Within LAK on r2SCAN geometries, a Ga atom (neighbours O at 1.87, 1.92, 1.96 and 2.00 Å; H at 1.70 Å; nearest metal In at 3.05 Å; 1.7 Å from the defect) at an O vacancy with one H 2.7 Å away (charge -1; as H on metal; the missing O was bonded to 1 In and 2 Ga; the metals nearest to the vacant site are Ga at 0.8 Å, In at 2.3 Å, Ga at 2.8 Å, Ga at 3.2 Å and Ga at 3.5 Å) in amorphous In-Ga mixed oxide with a molar In-to-Ga ratio of 1:2 (remark: such values missed their lab check; a learned potential made the glass; metals trap two of the electrons, and in HSE06 such forms are almost never as stable as charge +1) is found to have a ⁷¹Ga C_Q of 28.8 MHz and an electric field gradient asymmetry parameter of 0.03.